Calculations on a Si dangling bond (backed by three Si, a centre of the Pb family) with added Br near the interface of Si(001)/Si$_{4}$O$_{5}$N$_{2}$ system (0.9 Å from interface 1 on the Si side) with hybrid DFT (HSE06) (remark: one site in one model; the site was built around H, so may be tight; a lower structure may be missing; not checked against measurements) yield a passivation reaction energy (negative if exothermic) exchanging atoms with Br2 molecules (Fermi level at mid-gap of Si) of 0.11 eV and a passivation reaction energy (negative if exothermic) from HBr, releasing 1/2 H2 (Fermi level at mid-gap of Si) of 0.66 eV.